First-principles data

the aqueous cleavage of the Si-N bond of SiF3-N(SiH3)2 (a cluster model of silicon nitride) by H3PO4 with H3O⁺, 3 further explicit waters, etchant at 1 mol/L, its parts already together, associative path by ωB97M-V/SMD//B3LYP-D4 (remark: this method missed its lab check) → Gibbs energy of the reactant complex relative to the separated reactants (25 °C) 35.3 kJ/mol, Gibbs energy of the first transition state relative to the separated reactants (Si-O forms, 25 °C) 39.2 kJ/mol, Gibbs energy of the first intermediate relative to the separated reactants (adduct, 25 °C) 27.0 kJ/mol, Gibbs energy of the second transition state relative to the separated reactants (H transfer, 25 °C) 43.6 kJ/mol, Gibbs energy of the second intermediate relative to the separated reactants (adduct, 25 °C) 23.6 kJ/mol, Gibbs energy of the third transition state relative to the separated reactants (Si-N breaks, 25 °C) 37.8 kJ/mol
CaF2 (Fm-3m), vacancy of F next to a vacancy of F, in its lowest form at each charge by DFT-HSE06 (remark: the supercell may bias an open shell's anisotropy; not checked against measurements) → lowest principal value of the elastic dipole (positive if it expands the crystal) (charge +1, Fermi level at the valence band top) 0.7 eV, middle principal value of the elastic dipole (positive if it expands the crystal) (charge +1, Fermi level at the valence band top) 0.8 eV, highest principal value of the elastic dipole (positive if it expands the crystal) (charge +1, Fermi level at the valence band top) 1.1 eV